crystal	symmetry	method	remark	formation energy [eV per atom]
Ti3Mo5	Cmmm	PET-MAD-S 1.6 (machine-learned potential)	-	-0.11
Hf2ZrNi4Sb4	I-42m	MACE-MPA-0 (machine-learned potential)	-	-0.59
Sr2Ca2Sb2S	I4/mmm	BEEF-vdW	-	-1.37
ordered Sr0.5Ca0.5NbO3	Pmn21	SevenNet-0 (machine-learned potential)	-	-2.77
Ni3Se	Cmcm	vdW-DF2	doubtful: it includes the strain energy of another functional's geometry	0.42
Li2GeTe3	Imm2	LDA	-	-0.46
CaO4	C2/c	optB86b-vdW	doubtful: it includes the strain energy of another functional's geometry	-1.25
TiZnGa2	P4/mmm	r²SCAN	-	-0.42
Sc3Co4Hg	R-3m	SevenNet-0 (machine-learned potential)	-	-0.23
Zr3Mo13	Amm2	HSE06	doubtful: it includes the strain energy of another functional's geometry	0.05
Ge2Sn2S3Te	Cm	PET-MAD-S 1.6 (machine-learned potential)	doubtful: it relaxed to a cell whose proportions differ from the given one's by over 8%	-0.24
BaSe2Te	P-421m	MACE-MPA-0 (machine-learned potential)	-	-1.04
SmCoGe	P4/nmm	PBEsol	-	-0.58
Pt4S	P-421c	SevenNet-l3i5 (machine-learned potential)	-	0.10
Ga3PAsSb	P3m1	LDA	-	-0.25
Hf4Pt2In5	P2/m	MS0	doubtful: it includes the strain energy of another functional's geometry	-0.58
VRuCoAg	Pmmm	PET-OMat-S (machine-learned potential)	-	0.23
Hf3RuRh2	P4/mmm	MACE-MPA-0 (machine-learned potential)	-	-0.85
Nb5Se2	I4/mmm	rev-vdW-DF2	-	-0.44
Y3Sc3Al2N8	R3m	LDA	doubtful: it includes the strain energy of another functional's geometry	-1.98
CuIn2Bi	R3m	HSE06	doubtful: it includes the strain energy of another functional's geometry	0.07
InCuO	P21/m	r²SCAN	-	-0.54
La2Pd3CuGa4	P-4m2	PBEsol	-	-0.73
CrCo3	I4/mmm	RPA@PBEsol	doubtful: it includes the strain energy of another functional's geometry	0.13
SnAsO4	I-4m2	LAK	doubtful: it includes the strain energy of another functional's geometry	-1.39
ordered In0.5Ga0.5As0.5Sb0.5	P4/mmm	PET-MAD-S 1.6 (machine-learned potential)	-	0.01
TaRhNiZn	I-4m2	RPA@r2SCAN	-	-0.41
Mg3Se2Te	P3m1	r²SCAN	-	-1.31
PdGeS4	P2/m	LDA	doubtful: it relaxed to a cell whose proportions differ from the given one's by over 8%	-0.49
Ta3MoCo3Al	P-6m2	vdW-DF-C09	doubtful: it includes the strain energy of another functional's geometry	0.14
PbSnTe2	Amm2	PET-OMAD-S (machine-learned potential)	doubtful: it includes the strain energy of another functional's geometry	-0.28
In2TeS	Ima2	PET-OMat-S (machine-learned potential)	-	-0.36